Computed values

transition-state theory on rev-vdW-DF2//r2SCAN+rVV10 (no better than guessing on published processes) predicts that the initial uptake of RuO4 after the inhibitor aniline (100 Pa; a full layer wherever it stays) on bare Ru(0001) versus amorphous SiO2 with 4.1 OH per nm² (precursor at 10 Pa) (remark: this method missed its lab check on sticking probabilities; first steps on ideal surfaces, not a film's selectivity; one patch of a glass that a learned potential made; the limits are for a further step that takes 1 s or no time; the slab has a lower form; this approach missed its lab check on selectivity; uptake on Ru(0001) may be too high) has a lower limit of log_10[R_uptake(Ru(0001))/R_uptake(SiO₂)] at 150 °C of 12.2, a lower limit of log_10[R_uptake(Ru(0001))/R_uptake(SiO₂)] at 250 °C of 10.7, a lower limit of log_10[R_uptake(Ru(0001))/R_uptake(SiO₂)] at 350 °C of 9.6, an upper limit of the common logarithm of the uptake rate on Ru(0001) divided by that on SiO₂, 150 °C of 24.7, an upper limit of the common logarithm of the uptake rate on Ru(0001) divided by that on SiO₂, 250 °C of 23.1 and an upper limit of the common logarithm of the uptake rate on Ru(0001) divided by that on SiO₂, 350 °C of 21.9.